formula, symmetry, system, theory, remark, isotropic ¹³C hyperfine coupling a [MHz], axial ¹³C hyperfine coupling b (A∥ = a + 2b) [MHz]
4H-SiC, P63mc, "vanadium atom occupying a silicon lattice site, 4H polytype, charge -1, spin 1, on the quasi-cubic site of Si, about C3v symmetry, nucleus: C with 4 Si at 1.90 to 1.91 Å, 3.06 Å from the atom with the most spin", r2SCAN on HSE06 geometries, in a test radical the isotropic part was over 25% off the all-electron value, -0.97, 0.67